Calculated properties

CdBe4S2Se3 in Imm2, no. 44 / DFT-r2SCAN / D_calc: 4.148 g/cm³ / mean nearest-neighbour (NN) spacing: 2.221 Å / lattice parameter a: 3.650 Å / lattice constant b: 3.674 Å / c-axis lattice parameter: 26.84 Å / average distance from the Be site to its 4 nearest neighbors: 2.207 Å
Pd2CuSn in Fm-3m / DFT-r2SCAN / D_calc: 10.62 g/cm³ / mean nearest-neighbour (NN) spacing: 2.717 Å / lattice parameter a: 6.275 Å / average distance from the Pd site to its 8 nearest neighbors: 2.717 Å; vs experiment: Pd2CuSn (cabriite): density 10.7 g/cm³
SrZrIrAl in F-43m / DFT-r2SCAN / D_calc: 8.501 g/cm³ / mean nearest-neighbour (NN) spacing: 2.934 Å / lattice parameter a: 6.775 Å / average distance from the Sr site to its 8 nearest neighbors: 2.934 Å
BaEr2MnO5 in Immm / DFT-PBEsol / D_calc: 8.300 g/cm³ / mean nearest-neighbour (NN) spacing: 2.184 Å / lattice parameter a: 3.717 Å / lattice constant b: 5.752 Å / c-axis lattice parameter: 11.36 Å / average distance from the Mn site to its 2 nearest neighbors: 1.859 Å
intermetallic RhCd3Cu4 in I4/mmm, no. 139 / DFT-PBEsol / D_calc: 9.902 g/cm³ / mean nearest-neighbour (NN) spacing: 2.667 Å / lattice parameter a: 3.976 Å / c-axis lattice parameter: 14.73 Å
WC-type TaC / DFT-r2SCAN / D_calc: 13.93 g/cm³ / mean nearest-neighbour (NN) spacing: 2.267 Å / lattice parameter a: 3.046 Å / c-axis lattice parameter: 2.861 Å / average distance from the Ta site to its 6 nearest neighbors: 2.267 Å; vs experiment: TaC (Fm-3m): density 14.3 g/cm³ (298 K)
Y2SeO6 in I-42m, no. 121 / DFT-HSE06 / D_calc: 4.847 g/cm³ / mean nearest-neighbour (NN) spacing: 1.911 Å / lattice parameter a: 4.029 Å / c-axis lattice parameter: 14.89 Å / average distance from the Se site to its 4 nearest neighbors: 1.630 Å
CH4N2Se in P4/nmm, no. 129 / r2SCAN+D3(BJ) / D_calc: 2.173 g/cm³ / mean nearest-neighbour (NN) spacing: 1.162 Å / lattice parameter a: 5.496 Å / c-axis lattice parameter: 6.225 Å / average distance from the Se site to its first coordination shell: 1.756 Å
Y4SnGeSe2 in P2/m / DFT-r2SCAN / D_calc: 5.576 g/cm³ / mean nearest-neighbour (NN) spacing: 2.938 Å / lattice parameter a: 7.294 Å / lattice constant b: 4.176 Å / c-axis lattice parameter: 7.302 Å / ∠(a, c) of the conventional cell: 109.3 °
intermetallic Co2Pt4AuNi in P4mm, no. 99 / DFT-PBEsol / D_calc: 17.48 g/cm³ / mean nearest-neighbour (NN) spacing: 2.608 Å / lattice parameter a: 2.705 Å / c-axis lattice parameter: 14.98 Å / average distance from the Ni site to its 12 nearest neighbors: 2.637 Å
yttrium indium nitride YIn3N4 in Pm-3m, no. 221 / DFT-r2SCAN / D_calc: 7.668 g/cm³ / mean nearest-neighbour (NN) spacing: 2.366 Å / lattice parameter a: 4.732 Å / average distance from the Y site to its 6 nearest neighbors: 2.366 Å
intermetallic Mn13Co2 in C2/m, no. 12 / DFT-r2SCAN (remark: doubtful) / D_calc: 6.785 g/cm³ / mean nearest-neighbour (NN) spacing: 2.591 Å / lattice parameter a: 11.29 Å / lattice constant b: 3.827 Å / c-axis lattice parameter: 9.637 Å / ∠(a, c) of the conventional cell: 102.0 °
HfZr2S2Te3Se in P1, no. 1 / r2SCAN+D3(BJ) / D_calc: 5.952 g/cm³ / mean nearest-neighbour (NN) spacing: 2.674 Å / lattice parameter a: 7.530 Å / lattice constant b: 7.670 Å / c-axis lattice parameter: 9.956 Å
scandium manganese bromide ScMnBr5 in C2/c, no. 15 / DFT-PBEsol / D_calc: 3.720 g/cm³ / mean nearest-neighbour (NN) spacing: 2.511 Å / lattice parameter a: 10.20 Å / lattice constant b: 9.905 Å / c-axis lattice parameter: 10.15 Å / ∠(a, c) of the conventional cell: 119.6 °
AgNCO in R3m, no. 160 / DFT-PBEsol / D_calc: 4.269 g/cm³ / mean nearest-neighbour (NN) spacing: 1.486 Å / lattice parameter a: 3.644 Å / c-axis lattice parameter: 15.21 Å / average distance from the Ag site to its 6 nearest neighbors: 2.504 Å
BaMgPH in P4/nmm / DFT-HSE06 / D_calc: 3.657 g/cm³ / mean nearest-neighbour (NN) spacing: 2.623 Å / lattice parameter a: 4.311 Å / c-axis lattice parameter: 9.460 Å / average distance from the P site to its 4 nearest neighbors: 2.599 Å
intermetallic Co3Zn in Imm2, no. 44 / DFT-PBEsol / D_calc: 9.209 g/cm³ / mean nearest-neighbour (NN) spacing: 2.423 Å / lattice parameter a: 2.549 Å / lattice constant b: 8.120 Å / c-axis lattice parameter: 4.219 Å / average distance from the Co site to its 12 nearest neighbors: 2.491 Å
intermetallic Ir3NiCu2 in P4mm, no. 99 / DFT-r2SCAN / D_calc: 16.44 g/cm³ / mean nearest-neighbour (NN) spacing: 2.560 Å / lattice parameter a: 2.696 Å / c-axis lattice parameter: 10.60 Å / average distance from the Ir site to its 12 nearest neighbors: 2.650 Å
intermetallic YTiNi in Pnma, no. 62 / DFT-r2SCAN / D_calc: 5.681 g/cm³ / mean nearest-neighbour (NN) spacing: 2.458 Å / lattice parameter a: 6.884 Å / lattice constant b: 4.447 Å / c-axis lattice parameter: 7.466 Å / average distance from the Y site to its first coordination shell: 2.687 Å
titanium molybdenum silicide TiMo3Si8 in Pm, no. 6 / DFT-r2SCAN / D_calc: 5.434 g/cm³ / mean nearest-neighbour (NN) spacing: 2.489 Å / lattice parameter a: 6.110 Å / lattice constant b: 3.295 Å / c-axis lattice parameter: 8.506 Å / ∠(a, c) of the conventional cell: 90.25 °
intermetallic PtIr4Al5 in P4/m, no. 83 / DFT-PBEsol / D_calc: 13.46 g/cm³ / mean nearest-neighbour (NN) spacing: 2.582 Å / lattice parameter a: 6.749 Å / c-axis lattice parameter: 2.978 Å / average distance from the Ir site to its 8 nearest neighbors: 2.598 Å
Cs2CuCl3Br in I4mm / DFT-r2SCAN / D_calc: 3.894 g/cm³ / mean nearest-neighbour (NN) spacing: 2.737 Å / lattice parameter a: 5.120 Å / c-axis lattice parameter: 16.77 Å / average distance from the Cu site to its 6 nearest neighbors: 2.506 Å
potassium thorium selenide K4ThSe4 in C2/m, no. 12 / DFT-HSE06 / D_calc: 3.473 g/cm³ / mean nearest-neighbour (NN) spacing: 3.050 Å / lattice parameter a: 15.66 Å / lattice constant b: 4.516 Å / c-axis lattice parameter: 11.17 Å / ∠(a, c) of the conventional cell: 121.5 °
ordered In0.75Al0.25As in Cmmm, no. 65 / DFT-PBEsol / D_calc: 6.463 g/cm³ / mean nearest-neighbour (NN) spacing: 2.721 Å / lattice parameter a: 7.913 Å / lattice constant b: 11.14 Å / c-axis lattice parameter: 3.911 Å / average distance from the As site to its 6 nearest neighbors: 2.786 Å
copper bismuth telluride CuBiTe in C2/c, no. 15 / DFT-r2SCAN / D_calc: 8.332 g/cm³ / mean nearest-neighbour (NN) spacing: 2.621 Å / lattice parameter a: 12.01 Å / lattice constant b: 4.443 Å / c-axis lattice parameter: 12.78 Å / ∠(a, c) of the conventional cell: 110.6 °
potassium copper manganese chloride KCuMnCl6 in P312, no. 149 / DFT-r2SCAN / D_calc: 2.602 g/cm³ / mean nearest-neighbour (NN) spacing: 2.486 Å / lattice parameter a: 6.296 Å / average distance from the Cu site to its 6 nearest neighbors: 2.408 Å
C7H10Se5 in P1 / r2SCAN+rVV10 / D_calc: 2.861 g/cm³ / mean nearest-neighbour (NN) spacing: 1.294 Å / lattice parameter a: 6.021 Å / lattice constant b: 6.987 Å / average distance from the Se site to its first coordination shell: 1.803 Å
lanthanum nickel gold germanide La2NiAuGe4 in Amm2, no. 38 / DFT-PBEsol / D_calc: 8.484 g/cm³ / mean nearest-neighbour (NN) spacing: 2.612 Å / lattice parameter a: 4.327 Å / lattice constant b: 4.326 Å / c-axis lattice parameter: 17.23 Å / average distance from the Au site to its 5 nearest neighbors: 2.583 Å
NaSbSe2 in R-3m / DFT-PBEsol / D_calc: 4.953 g/cm³ / mean nearest-neighbour (NN) spacing: 2.907 Å / lattice parameter a: 4.089 Å / c-axis lattice parameter: 21.02 Å / average distance from the Na site to its 6 nearest neighbors: 3.011 Å; vs experiment: NaSbSe2 (β, NaCl type, high-temperature modification, Fm-3m): density 4.73 g/cm³ (X-ray density)
MnFeAu4Pd3 in P-1, P-1 order with 100% unlike pairs / DFT-r2SCAN / D_calc: 14.21 g/cm³ / mean nearest-neighbour (NN) spacing: 2.756 Å / lattice parameter a: 4.906 Å / lattice constant b: 7.457 Å / c-axis lattice parameter: 8.422 Å
yttrium molybdenum copper oxide YMo4Cu3O12 in Im-3, no. 204 / DFT-r2SCAN / D_calc: 6.640 g/cm³ / mean nearest-neighbour (NN) spacing: 2.027 Å / lattice parameter a: 7.535 Å / average distance from the Mo site to its 6 nearest neighbors: 1.985 Å
tin zinc telluride SnZn5Te6 in P3m1, no. 156 / DFT-r2SCAN / D_calc: 5.438 g/cm³ / mean nearest-neighbour (NN) spacing: 2.677 Å / lattice parameter a: 4.336 Å / c-axis lattice parameter: 22.72 Å / average distance from the Sn site to its 4 nearest neighbors: 3.103 Å